Computed values

1. wurtzite-derived manganese germanium nitride, temp. 300 K: r²SCAN κ_L ∥ a (within one 100 nm grain) 14 W/(m K), lattice thermal conductivity along the b axis within a single 100 nm grain 13 W/(m K), c-axis κ_ph within one 100 nm crystallite 16 W/(m K)
2. monoclinic Ga₂NiTeO₆ (C2/c, No. 15), temp. 300 K: r2SCAN+U κ_L ∥ a (within one 100 nm grain) 3.9 W/(m K), lattice thermal conductivity along the b axis within a single 100 nm grain 3.8 W/(m K), c-axis κ_ph within one 100 nm crystallite 6.6 W/(m K)
3. orthorhombic InBiLa₂O₇ (Imma, No. 74), temp. 600 K: r²SCAN κ_L ∥ a (within one 100 nm grain) 1.9 W/(m K), lattice thermal conductivity along the b axis within a single 100 nm grain 2.1 W/(m K), c-axis κ_ph within one 100 nm crystallite 1.9 W/(m K)
4. orthorhombic ordered Hg₀.₂₅Zn₀.₇₅Te (Pmn2₁, No. 31), temp. 300 K: r2SCAN+rVV10 κ_L ∥ a (within one 100 nm grain) 1.6 W/(m K), lattice thermal conductivity along the b axis within a single 100 nm grain 1.1 W/(m K), c-axis κ_ph within one 100 nm crystallite 1.4 W/(m K)
5. CdZnGe2P4 (I-4), at 600 K: r²SCAN κ_L ∥ a (within one 100 nm grain) 4.0 W/(m K), lattice thermal conductivity along the b axis within a single 100 nm grain 4.0 W/(m K), c-axis κ_ph within one 100 nm crystallite 3.6 W/(m K)
6. orthorhombic Si₂Se (Cmcm, No. 63), temp. 300 K: r2SCAN+rVV10 κ_L ∥ a (within one 100 nm grain) 18 W/(m K), lattice thermal conductivity along the b axis within a single 100 nm grain 0.84 W/(m K), c-axis κ_ph within one 100 nm crystallite 17 W/(m K)
7. monoclinic HfPbTl₂S₄ (C2/c, No. 15), temp. 300 K: r2SCAN+rVV10 κ_L ∥ a (within one 100 nm grain) 0.67 W/(m K), lattice thermal conductivity along the b axis within a single 100 nm grain 0.90 W/(m K), c-axis κ_ph within one 100 nm crystallite 0.82 W/(m K)
8. monoclinic Ti₂CsCl₇ (P2/c, No. 13), temp. 300 K: r2SCAN+U+rVV10 κ_L ∥ a (within one 100 nm grain) 0.52 W/(m K), lattice thermal conductivity along the b axis within a single 100 nm grain 0.97 W/(m K), c-axis κ_ph within one 100 nm crystallite 0.93 W/(m K)
9. monoclinic SmKP₄O₁₂ (C2/c, No. 15), temp. 300 K: r²SCAN κ_L ∥ a (within one 100 nm grain) 1.2 W/(m K), lattice thermal conductivity along the b axis within a single 100 nm grain 1.0 W/(m K), c-axis κ_ph within one 100 nm crystallite 1.0 W/(m K)
10. monoclinic SiPN₃ (Cc, No. 9), temp. 300 K: r²SCAN κ_L ∥ a (within one 100 nm grain) 29 W/(m K), lattice thermal conductivity along the b axis within a single 100 nm grain 32 W/(m K), c-axis κ_ph within one 100 nm crystallite 28 W/(m K)
11. monoclinic TiNaRbO₃ (C2/c, No. 15), temp. 600 K: r²SCAN κ_L ∥ a (within one 100 nm grain) 1.6 W/(m K), lattice thermal conductivity along the b axis within a single 100 nm grain 1.3 W/(m K), c-axis κ_ph within one 100 nm crystallite 3.6 W/(m K)
12. orthorhombic GaScBa₂Se₅ (Cmc2₁, No. 36), temp. 600 K: r2SCAN+rVV10 κ_L ∥ a (within one 100 nm grain) 1.6 W/(m K), lattice thermal conductivity along the b axis within a single 100 nm grain 0.46 W/(m K), c-axis κ_ph within one 100 nm crystallite 0.61 W/(m K)
13. tetragonal manganese selenogallate (I4̄, No. 82), temp. 300 K: r²SCAN κ_L ∥ a (within one 100 nm grain) 2.9 W/(m K), lattice thermal conductivity along the b axis within a single 100 nm grain 2.9 W/(m K), c-axis κ_ph within one 100 nm crystallite 4.3 W/(m K)
14. MgMnGe2O6 (C2/c), at 600 K: r2SCAN+U κ_L ∥ a (within one 100 nm grain) 2.9 W/(m K), lattice thermal conductivity along the b axis within a single 100 nm grain 2.5 W/(m K), c-axis κ_ph within one 100 nm crystallite 3.9 W/(m K)
15. hexagonal VCsI₃ (P6₃/mmc, No. 194), temp. 300 K: r2SCAN+U+rVV10 κ_L ∥ a (within one 100 nm grain) 0.28 W/(m K), lattice thermal conductivity along the b axis within a single 100 nm grain 0.28 W/(m K), c-axis κ_ph within one 100 nm crystallite 1.0 W/(m K)
16. tetragonal Ga₂Se₂S (I4₁md, No. 109), temp. 600 K: r2SCAN+rVV10 κ_L ∥ a (within one 100 nm grain) 1.0 W/(m K), lattice thermal conductivity along the b axis within a single 100 nm grain 1.0 W/(m K), c-axis κ_ph within one 100 nm crystallite 0.74 W/(m K)
17. hexagonal barium dibromide (P6̄2m, No. 189), temp. 300 K: r2SCAN+rVV10 κ_L ∥ a (within one 100 nm grain) 0.49 W/(m K), lattice thermal conductivity along the b axis within a single 100 nm grain 0.49 W/(m K), c-axis κ_ph within one 100 nm crystallite 0.65 W/(m K)
18. monoclinic BaP₃ (P2₁/c, No. 14), temp. 600 K: r2SCAN+rVV10 κ_L ∥ a (within one 100 nm grain) 0.82 W/(m K), lattice thermal conductivity along the b axis within a single 100 nm grain 0.68 W/(m K), c-axis κ_ph within one 100 nm crystallite 0.91 W/(m K)
19. BeAs2 (C2/c), at 300 K: r²SCAN κ_L ∥ a (within one 100 nm grain) 16 W/(m K), lattice thermal conductivity along the b axis within a single 100 nm grain 14 W/(m K), c-axis κ_ph within one 100 nm crystallite 10 W/(m K)
20. orthorhombic PrK₂Br₅ (Pnma, No. 62), temp. 300 K: r2SCAN+rVV10 κ_L ∥ a (within one 100 nm grain) 0.42 W/(m K), lattice thermal conductivity along the b axis within a single 100 nm grain 0.66 W/(m K), c-axis κ_ph within one 100 nm crystallite 0.45 W/(m K)
21. monoclinic CoK₂O₂ (P2₁/c, No. 14), temp. 300 K: r2SCAN+U κ_L ∥ a (within one 100 nm grain) 1.2 W/(m K), lattice thermal conductivity along the b axis within a single 100 nm grain 1.3 W/(m K), c-axis κ_ph within one 100 nm crystallite 1.3 W/(m K)
22. hexagonal TaRhBa₂O₆ (P6₃/mmc, No. 194), temp. 600 K: r²SCAN κ_L ∥ a (within one 100 nm grain) 2.3 W/(m K), lattice thermal conductivity along the b axis within a single 100 nm grain 2.3 W/(m K), c-axis κ_ph within one 100 nm crystallite 2.1 W/(m K)
23. Rh2O3(II)-type aluminum(III) oxide, temp. 600 K: r²SCAN κ_L ∥ a (within one 100 nm grain) 7.8 W/(m K), lattice thermal conductivity along the b axis within a single 100 nm grain 9.1 W/(m K), c-axis κ_ph within one 100 nm crystallite 8.1 W/(m K)
24. delta-strontium metasilicate, temp. 300 K: r²SCAN κ_L ∥ a (within one 100 nm grain) 1.7 W/(m K), lattice thermal conductivity along the b axis within a single 100 nm grain 1.8 W/(m K), c-axis κ_ph within one 100 nm crystallite 1.7 W/(m K)
25. Sr2AlGeP (P21/m), at 300 K: r2SCAN+rVV10 κ_L ∥ a (within one 100 nm grain) 1.2 W/(m K), lattice thermal conductivity along the b axis within a single 100 nm grain 3.4 W/(m K), c-axis κ_ph within one 100 nm crystallite 1.1 W/(m K)
26. FeGeMoO6 (P42nm), at 300 K: r2SCAN+U κ_L ∥ a (within one 100 nm grain) 8.8 W/(m K), lattice thermal conductivity along the b axis within a single 100 nm grain 8.8 W/(m K), c-axis κ_ph within one 100 nm crystallite 8.3 W/(m K)
27. rhombohedral ScNi₂SbO₆ (R3, No. 146), temp. 300 K: r2SCAN+U κ_L ∥ a (within one 100 nm grain) 7.1 W/(m K), lattice thermal conductivity along the b axis within a single 100 nm grain 7.1 W/(m K), c-axis κ_ph within one 100 nm crystallite 7.4 W/(m K)
28. Ca7SnN6 (Ibam), at 300 K: r²SCAN κ_L ∥ a (within one 100 nm grain) 2.3 W/(m K), lattice thermal conductivity along the b axis within a single 100 nm grain 2.5 W/(m K), c-axis κ_ph within one 100 nm crystallite 2.1 W/(m K)
29. orthorhombic ZrU₂S₅ (Pnma, No. 62), temp. 600 K: r²SCAN κ_L ∥ a (within one 100 nm grain) 0.69 W/(m K), lattice thermal conductivity along the b axis within a single 100 nm grain 1.3 W/(m K), c-axis κ_ph within one 100 nm crystallite 0.91 W/(m K)
30. orthorhombic ZnCa₂AsP (Cmc2₁, No. 36), temp. 300 K: r²SCAN κ_L ∥ a (within one 100 nm grain) 3.1 W/(m K), lattice thermal conductivity along the b axis within a single 100 nm grain 1.3 W/(m K), c-axis κ_ph within one 100 nm crystallite 2.0 W/(m K)
31. SrAl2As2O7 (R32), at 300 K: r²SCAN κ_L ∥ a (within one 100 nm grain) 3.7 W/(m K), lattice thermal conductivity along the b axis within a single 100 nm grain 3.7 W/(m K), c-axis κ_ph within one 100 nm crystallite 2.4 W/(m K)
32. sigma-Ta2Al (P42/mnm), at 300 K: r²SCAN (remark: metallic, and in good metals electrons carry most of the heat; the lattice part leaves out scattering by electrons, so may be too high) κ_L ∥ a (within one 100 nm grain) 6.5 W/(m K), lattice thermal conductivity along the b axis within a single 100 nm grain 6.5 W/(m K), c-axis κ_ph within one 100 nm crystallite 18 W/(m K)